Simulation summary

According to harmonic transition-state theory on rev-vdW-DF2, the reaction star-C4* → CCC* + C* on Ru(10-15) (star-C4: three bare carbon atoms around a fourth) (remark: this method missed its lab check on barriers) has a log10(kf/s⁻¹) at 200 °C of 9.5, a log10(kf/s⁻¹) at 300 °C of 10.2, a log10(kf/s⁻¹) at 400 °C of 10.7 and a log10 of the reverse rate constant in s⁻¹ at 300 °C, per site at unit coverages of -0.4.
According to harmonic transition-state theory on RPBE//rev-vdW-DF2, the reaction SiBr3N(CH3)2* → SiBr2N(CH3)2* + Br* on Si-terminated tetragonal MoSi2(112) (remark: the reactant is unbound in this method, so this means little) has a log10(kf/s⁻¹) at 200 °C of 5.8, a log10(kf/s⁻¹) at 300 °C of 7.1 and a log10(kf/s⁻¹) at 400 °C of 7.9.
At the harmonic transition-state theory on optB88-vdW//rev-vdW-DF2 level, the carbon-depositing step CHC* → CH* + C* on the (211) face of rhodium (remark: the same calculation in rev-vdW-DF2 missed its lab check on barriers) shows a log10(kf/s⁻¹) at 200 °C of -2.4, a log10(kf/s⁻¹) at 300 °C of 0.3, a log10(kf/s⁻¹) at 400 °C of 2.3 and a log10 of the reverse rate constant in s⁻¹ at 300 °C, per site at unit coverages of 0.7.
At the harmonic transition-state theory on RPBE//rev-vdW-DF2 level, the reaction C2H4* → 2 CH2* on Al/Sc-terminated Al3Sc(111) shows a log10(kf/s⁻¹) at 200 °C of -0.3, a log10(kf/s⁻¹) at 300 °C of 2.2, a log10(kf/s⁻¹) at 400 °C of 4.0, a log10 of the reverse rate constant in s⁻¹ at 300 °C, per site at unit coverages of -2.3 and a log₁₀ of the surface reaction probability per collision from the gas phase at 300 °C of -12.5.
At the harmonic transition-state theory on rev-vdW-DF2 level, the reaction Ru(EtCp)2* + H* → Ru(EtCp)* + EtCpH* on Ru/Si-terminated CsCl-type RuSi(110) (EtCpH: 1-ethylcyclopentadiene) (remark: this method missed its lab check on barriers; the path may rise further; only an estimate, as no saddle converged) shows a log10 k_fwd (s⁻¹ per site, unit coverages) at 200 °C of 7.2, a log10 k_fwd (s⁻¹ per site, unit coverages) at 300 °C of 8.0, a log10 k_fwd (s⁻¹ per site, unit coverages) at 400 °C of 8.7 and a log10 of the reverse rate constant in s⁻¹ at 300 °C, per site at unit coverages of 0.5.
According to harmonic transition-state theory on r²SCAN+rVV10//rev-vdW-DF2, C6* (chain) → CCCC* + C2* on Ir(111) (chain-C6: a chain of bare carbon atoms) (remark: the same calculation in rev-vdW-DF2 missed its lab check on barriers) has a log10(kf/s⁻¹) at 200 °C of -7.8, a log10(kf/s⁻¹) at 300 °C of -4.2, a log10(kf/s⁻¹) at 400 °C of -1.7 and a log10 of the reverse rate constant in s⁻¹ at 300 °C, per site at unit coverages of 0.6.
At the harmonic transition-state theory on r²SCAN+rVV10//rev-vdW-DF2 level, the reaction AlF* + H* → Al* + HF* on Mo(321) (remark: the same calculation in rev-vdW-DF2 missed its lab check on barriers) shows a log10 k_fwd (s⁻¹ per site, unit coverages) at 200 °C of -13.2, a log10 k_fwd (s⁻¹ per site, unit coverages) at 300 °C of -8.6, a log10 k_fwd (s⁻¹ per site, unit coverages) at 400 °C of -5.3 and a log10 of the reverse rate constant in s⁻¹ at 300 °C, per site at unit coverages of 9.7.
According to harmonic transition-state theory on RPBE//rev-vdW-DF2, the N(CH3)2 + O → CH3NCH2 + OH reaction with all species adsorbed on Cu(111) has a log10 k_fwd (s⁻¹ per site, unit coverages) at 200 °C of 7.2, a log10 k_fwd (s⁻¹ per site, unit coverages) at 300 °C of 8.3, a log10 k_fwd (s⁻¹ per site, unit coverages) at 400 °C of 9.1 and a log10 of the reverse rate constant in s⁻¹ at 300 °C, per site at unit coverages of 2.2.
At the harmonic transition-state theory on RPBE//rev-vdW-DF2 level, the reaction Al(CH3CH(CH2)CH3)(CH2CHCH2)* → Al(CH3CH(CH2)CH3)* + CH2CHCH2* on Al/Ni-terminated NiAl(110) (remark: no saddle was found on the path) shows a log10(kf/s⁻¹) at 200 °C of 8.7, a log10(kf/s⁻¹) at 300 °C of 9.5, a log10(kf/s⁻¹) at 400 °C of 10.0 and a log10 of the reverse rate constant in s⁻¹ at 300 °C, per site at unit coverages of 9.6.
According to harmonic transition-state theory on r²SCAN+rVV10//rev-vdW-DF2, *SiF3I → *SiF3 + *I on C54-TiSi2(111) (Si-terminated) (remark: the same calculation in rev-vdW-DF2 missed its lab check on barriers) has a log10(kf/s⁻¹) at 200 °C of 9.0, a log10(kf/s⁻¹) at 300 °C of 9.6, a log10(kf/s⁻¹) at 400 °C of 10.0, a log10 of the reverse rate constant in s⁻¹ at 300 °C, per site at unit coverages of 1.5 and a log₁₀ of the surface reaction probability per collision from the gas phase at 300 °C of -4.0.
According to harmonic transition-state theory on optB88-vdW//rev-vdW-DF2, the formation of MoNF2* and HF* from Mo(HF)NF2* on the Mo/N-terminated (001) facet of β-phase Mo2N (remark: the same calculation in rev-vdW-DF2 missed its lab check on barriers) has a log10(kf/s⁻¹) at 200 °C of 9.5, a log10(kf/s⁻¹) at 300 °C of 10.1 and a log10(kf/s⁻¹) at 400 °C of 10.6.
According to harmonic transition-state theory on rev-vdW-DF2, CH3CH(a) → CH3C(a) + H(a) on CoSi2(110)-Co/Si (remark: this method missed its lab check on barriers; a much lower path may exist) has a log10(kf/s⁻¹) at 200 °C of 0.6, a log10(kf/s⁻¹) at 300 °C of 2.8, a log10(kf/s⁻¹) at 400 °C of 4.4 and a log10 of the reverse rate constant in s⁻¹ at 300 °C, per site at unit coverages of 4.8.